Simulation summary

1. skutterudite cobalt triantimonide, at 0.5 GPa: r2SCAN lowest zone-centre optic mode frequency (negative when imaginary) 82.20 cm^-1, mean κ_lat (T = 300 K) 12.79 W m-1 K-1, orientation-averaged phonon thermal conductivity at 300 K for isotopically pure material 12.94 W m-1 K-1 [experiment: CoSb3 (skutterudite, Im-3) at ambient pressure: thermal conductivity = 5 W/(m K) (300 K)]
2. half-Heusler lithium zinc phosphide, -1% biaxial strain in the (111) plane: PBEsol lowest zone-centre optic mode frequency (negative when imaginary) 237.8 cm^-1
3. intermetallic TiW₂Ir (P4₂/mmc): PBEsol lowest zone-centre optic mode frequency (negative when imaginary) 88.50 cm^-1
4. nitrogen (N) (P6₃/mmc), at 0.5 GPa: rev-vdW-DF2 lowest zone-centre optic mode frequency (negative when imaginary) -54.27 cm^-1
5. ZrNbW2C2 (Pm): SevenNet-0 (machine-learned potential) lowest zone-centre optic mode frequency (negative when imaginary) 120.5 cm^-1
6. LaPbO₂Br (I4mm): MACE-MPA-0 (machine-learned potential) lowest zone-centre optic mode frequency (negative when imaginary) 63.42 cm^-1
7. ZrTeSe₄ (C2/m): rVV10 lowest zone-centre optic mode frequency (negative when imaginary) 29.98 cm^-1
8. CsLiZrF₆ (cesium lithium zirconium fluoride) (P312): PET-MAD-S 1.6 (machine-learned potential) lowest zone-centre optic mode frequency (negative when imaginary) 51.71 cm^-1
9. intermetallic Sc₂AgGa₃ (Pmm2), at 16 GPa: r2SCAN lowest zone-centre optic mode frequency (negative when imaginary) 89.96 cm^-1
10. intermetallic IrRhZnAl (F-43m), -1.6% biaxial strain in the (110) plane: SevenNet-l3i5 (machine-learned potential) lowest zone-centre optic mode frequency (negative when imaginary) 151.4 cm^-1
11. ordered Zn₀.₆₂₅Hg₀.₃₇₅S (P3m1), on the lattice of Cd5Hg3S8: PBEsol lowest zone-centre optic mode frequency (negative when imaginary) 20.95 cm^-1
12. intermetallic Zr₆CoIn₂ (P-62m): r2SCAN lowest zone-centre optic mode frequency (negative when imaginary) 68.97 cm^-1